First-principles data

An In atom (bonded to 5 O at 2.05 to 2.27 Å) in a-InGaZnO (In:Ga:Zn = 3:2:1) (defect-free, melt-quenched sample 4) was studied in r2SCAN (remark: such values missed their lab check, which had only other elements; a learned potential made the glass), where its quadrupole coupling C_Q of ¹¹⁵In equals 151 MHz and its field-gradient asymmetry η equals 0.73.

Within r2SCAN, an In atom (bonded to 4 O; 3.36 Å from the defect) at interstitial H (charge +1; as a hydroxyl; nearest metals In at 2.5 Å, In at 2.6 Å, In at 2.6 Å, In at 2.8 Å and In at 3.1 Å) in a-InGaZnO (In:Ga:Zn = 10:1:1) (remark: such values missed their lab check, which had only other elements; a learned potential made the glass; includes a lasting rearrangement of the glass) is found to have a quadrupole coupling C_Q of ¹¹⁵In of 310 MHz and a field-gradient asymmetry η of 0.18.

An In atom (bonded to 5 O; 2.85 Å from the defect) at two interstitial H from a split H2 (charge 0; as one H on metal and a hydroxyl; the metals nearest to either H are In at 1.8 Å, Zn at 2.3 Å, Zn at 2.4 Å, In at 2.8 Å and In at 2.8 Å) in amorphous In-Zn oxide (In:Zn = 5:1) was studied in LAK on r²SCAN geometries (remark: such values missed their lab check, which had only other elements; a learned potential made the glass), where its quadrupole coupling C_Q of ¹¹⁵In equals -250 MHz.

An In atom (bonded to 6 O at 2.03 to 2.34 Å) in amorphous In-Ga oxide (In:Ga = 2:1) (defect-free, quenched sample 4) was studied in r2SCAN (remark: such values missed their lab check, which had only other elements; a learned potential made the glass; the sign means little, as η is near 1), where its quadrupole coupling C_Q of ¹¹⁵In equals 207 MHz and its field-gradient asymmetry η equals 0.94.

An In atom (bonded to 6 O at 2.01 to 2.37 Å) in amorphous In-Ga oxide (In:Ga = 3:1) (defect-free, quenched sample 6) was studied in HSE06 on r²SCAN geometries (remark: such values missed their lab check, which had only other elements; a learned potential made the glass), where its quadrupole coupling C_Q of ¹¹⁵In equals -259 MHz.